1. cleavage of the V–O bond by aqueous HF2⁻ in the VO(OH)2-OVO(OH)2 cluster model of V2O5, 3 further explicit waters, etchant at 1 mol/L, a path on which the metal first binds the new group: PBE0-D3(BJ)/SMD//B3LYP-D4 (remark: this method missed its lab check; includes the metal's uptake of water; the metal may hold too few waters; forms with a further bridge, which can be much lower, were left out) free energy of the V–O bond-breaking transition state TS4 relative to the isolated reactants at 25 °C 14.6 kJ mol⁻¹, Gibbs free energy of the product complex relative to the separated reactants at 25 °C -10.7 kJ mol⁻¹
2. rupture of the Zr–O linkage of Zr(OH)3-OZr(OH)3 (a molecular model of ZrO2) in water on attack by HO2⁻ (whose O–O linkage stays intact), 3 further explicit waters, etchant at 1 mol/L, a path on which the metal first binds the new group: PBE0-D3(BJ)/SMD//B3LYP-D4 (remark: this method missed its lab check; includes the metal's uptake of water; the metal may hold too few waters; forms with a further bridge, which can be much lower, were left out) free energy of the Zr–O bond-breaking transition state TS4 relative to the isolated reactants at 25 °C -75.7 kJ mol⁻¹, Gibbs free energy of the product complex relative to the separated reactants at 25 °C -87.2 kJ mol⁻¹
3. Si–O bond cleavage in SiF3-OSn(OH)3 (tin silicate cluster model) by H3PO4 in aqueous solution, 3 further explicit waters, etchant at 1 mol/L, associative path: ωB97M-V/SMD//B3LYP-D4 (remark: this method missed its lab check; in ωB97M-V/SMD it lies below a neighboring minimum, so is no barrier from that side; includes the metal's uptake of water; the metal may hold too few waters; forms with a further bridge, which can be much lower, were left out) TS4 Gibbs energy ΔG referenced to the separate reactants at 25 °C (transfer of hydrogen) -43.1 kJ mol⁻¹
4. aqueous cleavage of the Si-O bond of SiF-O at a corner of the prism Si6O9, on the edge between its two triangles, whose other corners bear H (a cluster model of SiO2) by acid hydrolysis with H3O⁺, 3 further explicit waters, etchant at 1 mol/L, associative path: ωB97M-V/C-PCM//B3LYP-D4 (remark: this method missed its lab check; a structure keeps a stray imaginary mode; probably too high, as the hydronium must stay beside the bond) free energy of the Si–O bond-breaking transition state TS4 relative to the isolated reactants at 25 °C 110.8 kJ mol⁻¹